Computed values

Formula & Space group & Case & Method & Remark & Result \\
\hline
HfNb2N & P4/nmm & (100) surface, 6.5 Å film & PET-MAD-S 1.6 (machine-learned potential) & - & E_surf 2.69 J/m^2 \\
RhRuZr₄ & P4/mmm, tetragonal & - & LDA & - & density of states within about 0.2 eV of the Fermi energy 0.829 states/eV per atom \\
Al₂AgAu₂La & P3̄m1, trigonal & - & PET-OMAD-S (machine-learned potential) & - & mean atomic volume 19.8 Å³ per atom \\
CaBaLi₂P₂ & P3̄m1, trigonal & neutral phosphorus vacancy defect, periodic cell with 54 atoms & DD-r2SCANH & - & largest local magnetic moment (spin contribution) 0.070 μB \\
In2Si2O7 & Fd-3m & Ga substituting for Si, 1 in 8 & PBEsol & - & total spin moment ms of the cell 0.999 μB; largest local magnetic moment (spin contribution) 0.084 μB \\
pyrochlore Sn₂Gd₂O₇ & - & carbon substitutional on oxygen (next to 4 Gd), 1 of 28 replaced & SevenNet-0 (machine-learned potential) & - & energy of substitution 8.16 eV \\
(112̄0)-oriented MnKSbI₆ surface & P312, trigonal & film thickness 3.8 Å & r2SCAN & doubtful: a label or description may not fit the structure that was computed & E_surf 0.12 J/m^2 \\
Ag₂Te₂Se & P1̄, triclinic & chlorine substitutional on tellurium, 1 of 14 replaced & HSE06 & doubtful: it includes the strain energy of another functional's geometry & energy of substitution -0.99 eV \\